Task: estimate the PBEsol+SOC result for a Si substitutional on Li in cation-ordered rock-salt lithium orthoniobate (substitution level 1/12).
Answer: net spin moment of the cell 0.997 μB, largest spin moment on one atom 0.406 μB and largest orbital moment on one atom, in size 0.020 μB

Q: What does LDA give for a Cr substitutional on Ge in chalcopyrite zinc germanium arsenide (substitution level 1/8)?
A: The net spin moment of the cell is 2 μB and the largest spin moment on one atom is 2.372 μB.

Q: What does HSE06 give for a neutral Ga-on-Fe antisite in Mn6FeGaN2 (space group Fm-3m, cubic) (cell size N_atoms = 40)?
A: The net spin moment of the cell is 95.83 μB and the largest spin moment on one atom is 3.499 μB.

Task: estimate the GGA-PBEsol result for Pb substituting for V (site 1 of 2) in Cs2NaVF6 (space group R-3m) (1 in 4).
Answer: net spin moment of the cell 5 μB and largest spin moment on one atom 1.497 μB

Task: estimate the HLE16 result for neutral Li at an interstitial site in RuGaF6 (space group R-3, rhombohedral) (cell size N_atoms = 32).
Answer: net spin moment of the cell 2.999 μB and largest spin moment on one atom 0.716 μB

Task: estimate the LDA result for a Bi substitutional on Si (6-fold site) in benitoite-type BaSi4O9 (substitution level 1/8).
Answer: net spin moment of the cell 1 μB and largest spin moment on one atom 0.223 μB

Task: estimate the GAM result for a Ge substitutional on Cu in chalcopyrite CuBSe2 (space group I-42d, tetragonal) (substitution level 1/10).
Answer: net spin moment of the cell 0.926 μB and largest spin moment on one atom 0.211 μB

Task: estimate the r²SCAN+rVV10 result for a Si substitutional on Al in Sc2VAlO6 (space group R3, rhombohedral) (substitution level 1/4).
Answer: net spin moment of the cell 9 μB and largest spin moment on one atom 1.752 μB

Q: What does r²SCAN-L give for a neutral Ti vacancy in TiGeO4 (space group I41md) (48-atom cell) (remark: doubtful)?
A: The net spin moment of the cell is 2.08 μB.

Task: estimate the TASK result for a neutral Mn-site vacancy in manganese carbonate (space group P2/c, monoclinic) (cell size N_atoms = 40) (remark: not the ground state).
Answer: net spin moment of the cell 33 μB and largest spin moment on one atom 4.644 μB

Task: estimate the optB88-vdW result for Nb substituting for Se (site 1 of 2) in β-SeO2 (space group Pmc21) (1 in 8).
Answer: net spin moment of the cell 1 μB and largest spin moment on one atom 0.706 μB

Task: estimate the r²SCAN result for Pd substituting for Te in TeO3 (space group R-3c) (1 in 8).
Answer: net spin moment of the cell 1.999 μB and largest spin moment on one atom 0.352 μB

Q: What does AM05 give for a neutral Co-on-Y antisite in YMnCo4 (space group F-43m, cubic) (cell size N_atoms = 24) (remark: doubtful)?
A: The net spin moment of the cell is 40.37 μB.

Task: estimate the PBEsol+D3(BJ) result for a neutral La-site vacancy in BaMgLa2O5 (space group Immm, orthorhombic) (cell size N_atoms = 45).
Answer: net spin moment of the cell 3 μB and largest spin moment on one atom 0.477 μB

Task: estimate the r²SCAN result for a Co substitutional on Li in CsLiHgSe2 (space group I-4m2, tetragonal) (substitution level 1/5) (remark: doubtful: the moment doesn't fit the electron count, so bands are partly filled on this k-mesh).
Answer: net spin moment of the cell 2.895 μB and largest spin moment on one atom 2.403 μB

Task: estimate the SCAN+rVV10 result for a Zr substitutional on Ag (site 1 of 2) in silver thiophosphate (space group Pmn2_1, orthorhombic) (substitution level 1/12).
Answer: net spin moment of the cell 1 μB and largest spin moment on one atom 0.369 μB